{"formula": "cubic perovskite TlMnF₃", "case": "uniaxial [001] strain of +2%, laterally clamped", "xc": "mBJ", "average electron effective mass [m_0]": 0.54}
{"formula": "Hg₃Bi₂S₂Cl₈", "sg": "C2/m, No. 12", "xc": "PBEsol+D3(BJ)", "average electron effective mass [m_0]": 1.73}
{"formula": "LiFeO₃", "sg": "R3̄, No. 148", "xc": "LAK", "remark": "doubtful", "average electron effective mass [m_0]": 5.04}
{"formula": "scheelite LuVO₄", "xc": "EV93", "average electron effective mass [m_0]": 2.29}
{"formula": "C17H22B10", "sg": "P-1", "case": "at 0.5 GPa", "xc": "DFT (LDA)", "remark": "doubtful", "average electron effective mass [m_0]": 4.85}
{"formula": "BaCaZr₂O₆", "sg": "Amm2, No. 38", "xc": "DFT-PBEsol", "average electron effective mass [m_0]": 0.74}
{"formula": "C₅H₅NO₃S", "sg": "P2₁/c, No. 14", "xc": "DFT (LDA)", "average electron effective mass [m_0]": 2.17}
{"formula": "LiAuH₂S₂", "sg": "Pm, No. 6", "case": "pressure: 9 GPa", "xc": "DFT-r2SCAN", "remark": "doubtful", "average electron effective mass [m_0]": 0.40}
{"formula": "B3 BeTe", "case": "under biaxial strain of -0.8% in the (111) plane", "xc": "DFT (LDA)", "average electron effective mass [m_0]": 0.35}
{"formula": "LiNO3", "sg": "R-3c", "xc": "SCAN", "remark": "doubtful", "average electron effective mass [m_0]": 3.85}
{"formula": "CuSiAsS", "sg": "R3m", "xc": "LAK", "average electron effective mass [m_0]": 0.28}
{"formula": "C8H4N2S2", "sg": "P21/c", "case": "at 6 GPa", "xc": "r²SCAN+D3(BJ)", "average electron effective mass [m_0]": 3.36}